Computed values

BaSnTeO6 [P-6c2]
functional: r²SCAN+D3(BJ)-ATM
direction-averaged hole mass mh (harmonic mean): 1.939 m0